- self-trapped holes (a peroxide at charge +2) in amorphous In-Ga oxide (In:Ga = 1:2), on atoms within a few Å of an O site at the top of the valence band, originally bonded to Ga at 1.85 Å, Ga at 1.89 Å, Ga at 1.92 Å: r2SCAN (remark: a learned potential made the glass; not checked against measurements, and a related check on crystals missed; a single hole may be bound too weakly; one site in one model) double donor level (1+/2+) below Ec 1.33 eV, donor level (0/1+) below Ec 1.82 eV, double donor level (1+/2+) above Ev 0.53 eV, donor level (0/1+) above Ev 0.04 eV
- wurtzite GaN [P63mc], P on N's site, net spin 1 μB at charge +1 and 0 μB at charge 0: HISS (remark: such values missed their lab check) spectral width of the emission at T = 0 K (e⁻ capture, initial q = +1) 0.43 eV
- Ti2AlC (titanium aluminum carbide) [P63/mmc], vacancy-assisted Ag migration, on Al's site, paired with a vacancy of Al: r2SCAN magnetic moment of Ag at the transition state 0.0 μ_B, relaxation volume at the saddle point 3.6 Å^3, minimum Ag-Ti distance at the transition state 2.87 angstrom, minimum Ag-Al distance at the transition state 2.91 angstrom
- am-InGaZnO4, In atom (with a share of the trapped electrons; neighbours O at 2.20, 2.25, 2.26 and 2.35 Å; nearest metal Zn at 2.76 Å; 1.75 Å from the defect) at an O vacancy (charge 0; the missing O was bonded to 1 In, 1 Ga and 1 Zn; nearest metals In at 1.8 Å, Zn at 1.9 Å, Ga at 2.3 Å, In at 2.9 Å and In at 3.5 Å): LAK on r²SCAN geometries (remark: such values missed their lab check, which had only other elements; a learned potential made the glass) quadrupole coupling constant C_Q of ¹¹⁵In -250 MHz, asymmetry parameter η of the electric field gradient tensor 0.28
- the gas-phase reaction Al(CH3CH(CH3)O)(CH3)2 + Si(O)(OSiH3)2 → Al(OSi(OSiH3)2(OCH(CH3)2))(CH3)2, second reactant: a molecular model of a silanone, which is an Si=O; surface modeled: silica: ωB97X-D3(BJ) (remark: the new group bends back onto the metal, which a surface may not allow) Hirshfeld charge of the aluminum atom in the product 0.55 e, q_Hirshfeld(Si) at the reaction site in the product 0.59 e
- Heusler Au2ZrIn, r2SCAN structure: r²SCAN + SOC average Fermi velocity 8.34 ×10⁵ m/s
- Si-terminated NbSi2(10-12) slab with Ru substituted at one Si site 4.1 Å below the surface: r²SCAN+rVV10 on rescaled rev-vdW-DF2 geometries (remark: the same calculation in rev-vdW-DF2 missed its lab check on pure metals) Ru_Si defect formation energy with chemical potentials from solid Ru and solid Si 1.96 eV
- formation of CH2C* and H* from adsorbed CH2CH on (010)-oriented ScSi with Sc/Si surface termination (Miller indices for c < a < b): harmonic transition-state theory on optB88-vdW//rev-vdW-DF2 (remark: the same calculation in rev-vdW-DF2 missed its lab check on barriers) 200 °C forward rate constant, log10(k/s⁻¹) 4.8, 300 °C forward rate constant, log10(k/s⁻¹) 6.2, 400 °C forward rate constant, log10(k/s⁻¹) 7.2, log10(k_rev/s⁻¹) at 300 °C, per site at unit coverages 6.2
- am-Ga2O3, O atom (neighbours Ga at 1.92 Å (which has 4 O), Ga at 1.99 Å (5 O), Ga at 2.02 Å (5 O); 2.51 Å from the defect) at interstitial H (charge -1; as H on metal; nearest metals Ga at 1.7 Å, Ga at 1.8 Å, Ga at 2.6 Å, Ga at 3.2 Å and Ga at 3.4 Å): HSE06 on r²SCAN geometries (remark: such values missed their lab check; a learned potential made the glass; usually not the lowest form at this charge) ¹⁷O quadrupolar coupling constant C_Q -3.37 MHz, asymmetry parameter η of the electric field gradient tensor 0.82
- clean Ir(111), F atom (bonded to Ir of the surface; one of 2 alike) of the adsorbed product of the step WF5* → WF4* + F* (earlier: WF6 dissociates at its bond to F), coverage 0.98 per nm²: r²SCAN+rVV10 (remark: the product may have lower forms) F(adsorbate)-Ir(surface) bond distance 1.93 angstrom, height z (z = 0 at the top heavy atom of the adsorbate-free surface) 2.0 angstrom
- methylated a-SiO2 (SiOCH model) with 2.8 Si-CH3 and 1.4 OH per nm², reaction O-H* + RuCpEt(CO)2 → O-RuEt(CO)2* + CpH (RuCpEt(CO)2 = dicarbonyl(cyclopentadienyl)(ethyl)ruthenium) at a full inhibitor layer of (dimethylamino)trimethylsilane (bound by SiMe3(NMe2) + H* → SiC3H9* + C2H7N; 0.7 per nm²), 1.45 nm² cell, gas at 10 Pa: transition-state theory on optB88-vdW//r²SCAN+rVV10 (remark: not checked against measurements; one patch of a glass that a learned potential made; the slab may have a lower form; with estimated vibrations) Arrhenius activation energy of the reaction from the adsorbed state at 250 °C 1.45 eV, log10 of the forward rate constant from the adsorbed state (s⁻¹) at 250 °C -1.5, log kb (base 10, backward reaction, s⁻¹) at 250 °C 9.1, Arrhenius-form activation energy for release of the gaseous product from the surface at 250 °C 0.85 eV, log10 of the desorption rate constant of the gaseous product in s⁻¹ at 250 °C 9.3, base-10 logarithm of the reactive sticking coefficient, 250 °C -12.7
- CHCCHC_ad → 2 CHC_ad on Ru(10-11): optB88-vdW//rev-vdW-DF2 (remark: not checked against measurements) surface reaction energy ΔE, each adsorbate in its own cell -0.16 eV